First-principles data

According to r2SCAN+rVV10, triclinic C9H8N2O6 (P-1) has a volume per atom of 9.3 A^3/atom.
According to r2SCAN+rVV10, cubic BiAuMg (F-43m) has a N(EF) of 0.19 per eV per atom.
At the r2SCAN meta-GGA level, tetragonal TiSrBaO4 (I4mm) shows a computed minimum direct energy gap of 2.50 eV.
At the r2SCAN shifted to the HSE06 gap level, monoclinic NbP4O12 (C2/c) shows a refractive index along the b axis at 589 nm of 1.66, a refractive index n for 589 nm light polarised at 46° to the c axis of 1.67 and a refractive index at 589 nm for light polarized at 14° to a of 1.75.
At the r2SCAN+U level, monoclinic MnYbF5 (C2/c) shows an occupation n_5d per Yb atom of 0.9, an ytterbium 5d band centre (filled states only, valence band top at zero) of -5.28 eV, an occupation n_4f per Yb atom of 13.1, an ytterbium 4f band centre (filled states only, valence band top at zero) of -1.68 eV, an occupation n_3d per Mn atom of 5.1 and a manganese 3d band centre (filled states only, valence band top at zero) of -2.55 eV.
At the r2SCAN+U+rVV10 level, monoclinic MnSrRbCl5 (C2/c) shows an electron effective mass me* at 12° from c of 0.50 m₀ and an electron effective mass perpendicular to that direction of 0.45 m₀.
At the r2SCAN meta-GGA level, orthorhombic Zr5B6 (Cmmm) shows a logarithmic volume derivative of the magnetic moment of 0.08 and a hydrostatic bulk modulus of 185 GPa.
According to r2SCAN meta-GGA, orthorhombic AuLa3Ge3 (Imm2) has a first-neighbor distance r(Au–Ge) of 2.50 Å, a first-neighbor distance r(Ge–Ge) of 2.63 Å, a first-neighbor distance r(La–Ge) of 3.17 Å and a first-neighbor distance r(La–Au) of 3.18 Å.
According to r2SCAN meta-GGA, Li2BrCl (P-4m2) has an energy above the hull (EAH) of 10 meV/atom, a cohesive energy of 3.34 eV atom⁻¹ and a crystallographic density Dx of 2.37 g/cm3.
At the r2SCAN meta-GGA level, hexagonal GaTi4SiC2 (P-6m2) shows an ε1 at 633 nm of 1.4 and an ε″(633 nm) of 18.
At the r2SCAN+rVV10 level, monoclinic SnMgSb (Cm) shows a compression modulus of 37 GPa.
At the r2SCAN+rVV10 level, triclinic PdAsF6Cl (P1) shows an electric field gradient Vzz at As of 13.3 ×10²¹ V/m², an As quadrupolar asymmetry parameter ηQ of 0.10, an absolute value of eQV_zz/h at the arsenic nucleus of 100 MHz, a highest As NQR frequency of 50.2 MHz, an electric field gradient Vzz at Cl of 26.6 ×10²¹ V/m² and a Cl quadrupolar asymmetry parameter ηQ of 0.75.
According to r2SCAN meta-GGA, tetragonal ZnAuPt6 (P4/mmm) has an interband ε2 at 3 eV of 11 and an interband ε2 at 5 eV of 4.9.
According to r2SCAN meta-GGA, hexagonal Sn3CuZr5 (P63/mcm) has a position of the reflectivity dip of 700 nm and a reflectance at the dip of 45 %.
At the r2SCAN meta-GGA level, tetragonal Sn2Pd9Zr (P4/mmm) shows a shear modulus of 69.9 GPa, a modulus of elasticity of 185 GPa, a Poisson's coefficient ν of 0.32, a crystallographic density Dx of 11.1 g/cm3, a hydrostatic bulk modulus of 172 GPa and a universal anisotropy index (5G_V/GR + KV/KR − 6) of 0.26.
At the r2SCAN meta-GGA level, tetragonal In2PtNiBa (P4/nmm) shows a product of resistivity and electron mean free path along the least favourable axis of 34.3 ×10⁻¹⁶ Ω m².
According to HSE06 hybrid DFT, Cs2NaUOF5 (I4mm) has a largest absolute integrated magnetization in any U atomic sphere of 1.51 μB.
At the r2SCAN+rVV10 shifted to the HSE06 gap level, tetragonal Zn2CdMgSe4 (I-42m) shows a static index of refraction (electronic only) of 2.37, an ε∞ of 5.62, a real refractive index (589 nm) of 2.54, a birefringence in the long-wavelength limit of 0.004, an optical anisotropy Δn (589 nm) of 0.009 and a direct absorption edge (α = 1 μm⁻¹) of 2.47 eV.
At the r2SCAN meta-GGA level, SrAu2GaGe (P4/nmm) shows a N(EF) of 0.41 per eV per atom.
According to r2SCAN+rVV10, monoclinic RhSr2As (P21/m) has an orbital-resolved DOS at EF for Sr 4d (eV⁻¹ per Sr atom) of 0.067, an orbital-resolved DOS at EF for Rh 4d (eV⁻¹ per Rh atom) of 0.10, an orbital-resolved DOS at EF for As 4s (eV⁻¹ per As atom) of 0.004 and an orbital-resolved DOS at EF for As 4p (eV⁻¹ per As atom) of 0.082.
According to r2SCAN+rVV10, rhombohedral ScY3Cs4Se8 (R-3m) has a first-neighbor distance r(Sc–Se) of 2.78 Å, a first-neighbor distance r(Y–Se) of 2.87 Å and a first-neighbor distance r(Cs–Se) of 3.53 Å.
According to r2SCAN meta-GGA, cubic Co7W (Fm-3m) has a logarithmic volume derivative of the magnetic moment of 0.91 and a hydrostatic bulk modulus of 240 GPa.
According to r2SCAN meta-GGA, tetragonal Al2Pt9Zr (P4/mmm) has a mean net atomic charge of Zr from Bader analysis of 1.95 e, a mean net atomic charge of Pt from Bader analysis of -0.69 e and a mean net atomic charge of Al from Bader analysis of 2.13 e.
According to r2SCAN meta-GGA, LaMg8 (I4/mmm) has an average Bader volume per La atom of 32.1 Å^3 and an average Bader volume per Mg atom of 23.9 Å^3.